DFT results

YZrFe10 (#47) / r²SCAN / plasma frequency: 3.89 eV / rms Fermi velocity: 3.85 ×10⁵ m/s / resistivity times mean free path: 15.2 ×10⁻¹⁶ Ω m² / lowest plasma frequency: 3.51 eV / highest plasma frequency: 4.25 eV / resistivity times mean free path along best axis: 12.4 ×10⁻¹⁶ Ω m²